First-principles data

| formula | space group | system | theory | remark | E_form [eV] |
|---|---|---|---|---|---|
| orthorhombic Ni4Pd2PtFe | Pmmm | Fe_Pt⁰, supercell size: 32 atoms, reference: pure elements | PBEsol | - | -0.01 |
| hexagonal Ni5Si3 | P6_3/mcm | V_Si⁰, Ni-rich environment, 32 atoms per supercell | PBEsol | - | 0.43 |
| orthorhombic Cu4La3P4 | Immm | V_Cu⁰ (4-fold site), supercell size: 33 atoms, reference: pure elements | PBEsol | - | 0.31 |
| TaWS4 | R3m | neutral Ta vacancy, 24-atom cell, from the pure elements | MACE-MPA-0 (machine-learned potential) | doubtful: it includes the strain energy of another functional's geometry | 5.41 |